Compound, Space group, Method, Remark, net magnetization [Bohr magnetons per atom]
MnLi3O4, Pmn21, r²SCAN+U, the magnetic order is undecided, 0.25